ScBN2 in Amm2
functional: rev-vdW-DF2
average volume per atom: 10.2 Å^3/atom

CdSn3O4 in Cm
functional: HSE06@PBE
calculated bandgap energy: 1.32 eV

niobium dioxide in P4_2/mnm, in the unit cell of RuO2
functional: PBE
average nearest-neighbor distance: 1.942 Å
mean Nb-site bond distance (CN = 6): 1.982 Å

silver gallium sulfide in P-4m2
functional: PBEsol
total-energy difference E − E(ordered I-42d): 28.15 meV/atom